Calculated properties

formula  system  method  remark  result
free-standing Hf0.5Zr0.5O2 slab (parent phase: non-polar orthorhombic Pbcn, orientation: (001), cation layers: 6)  pristine surface, alternating planes of hafnium and zirconium, indexed using lattice parameters 5.0, 5.7 and 5.2 Å  HSE06 on r2SCAN+rVV10 geometries  not checked against measurements; the k-mesh can miss a band edge  depth of the bulk conduction band minimum below the mean vacuum level of the two faces 2.03 eV
free-standing (111) slab of polar orthorhombic (Pca21) HfO2 with 8 cation layers  polar axis: c, in-plane lattice: relaxed, reference area: as cut, adsorbates: none  r2SCAN+rVV10  not checked against measurements; the k-mesh can miss a band edge  bulk-referenced electron affinity (positive polarization face) 0.50 eV; EA (bulk band edge, negative polar face) 4.32 eV
a free-standing (-111) film of 8 cation layers cut from monoclinic (P21/c) ZrO2  with 4 × (O replaced by 2 F) on each face per 44 Å² cell  one-shot HSE06 on r2SCAN+rVV10 orbitals and geometries  not checked against measurements; the k-mesh can miss a band edge  depth of the bulk conduction band minimum below the mean vacuum level of the two faces 4.95 eV